Calculated properties

AlN(0001), with three F for every four top Al atoms, surface Al atom (bonded to F and 3 N; 1.8 Å below the adsorbate-free surface's top heavy atom; Al-F 1.80 Å, Al-N 1.88 Å) beside reacted HCl (split into Cl (on Al) and H (on F)), coverage 1.00 per nm² by PBEsol ΔSCF on r2SCAN+rVV10 geometries (remark: its lab check passed, but had no case like this; the slab has an unscreened polarization field; the slab's own field lowers the top's lines by roughly 0.55 eV against the substrate's; other products may be lower) => aluminum 2p3/2 core-electron binding energy shift (ΔCEBE) from the same level in the substrate 0.49 eV
bare, unpassivated (110) RuAl, surface Al atom (bonded to 6 Ru and 4 Al, and to Al of the adsorbate; 0.1 Å below the adsorbate-free surface's top heavy atom) beside intact adsorbed AlMe3, θ = 1.00 nm⁻² by RPBE ΔSCF on r2SCAN+rVV10 geometries (remark: its lab check passed, but had no case like this) => aluminum 2p3/2 core-electron binding energy shift (ΔCEBE) from the same level in the substrate 0.12 eV
bare α-Al2O3(0001), surface Al atom (bonded to 3 O, and to Cl of the adsorbate; 0.4 Å above the adsorbate-free surface's top heavy atom; one of 3 alike) beside intact adsorbed AlCl3, coverage 0.73 per nm² by HSE06 ΔSCF on r2SCAN+rVV10 geometries (remark: its lab check passed, but had no case like this) => aluminum 2p3/2 core-electron binding energy shift (ΔCEBE) from the same level in the substrate 0.49 eV
bare, unpassivated (110) NiAl, surface Al atom (bonded to 6 Ni and 2 Al, and to Cl of the adsorbate; 0.2 Å above the adsorbate-free surface's top heavy atom; one of 2 alike) beside intact adsorbed AlMeCl2, θ = 1.08 nm⁻² by PBEsol ΔSCF on r2SCAN+rVV10 geometries (remark: its lab check passed, but had no case like this) => aluminum 2p3/2 core-electron binding energy shift (ΔCEBE) from the same level in the substrate 0.45 eV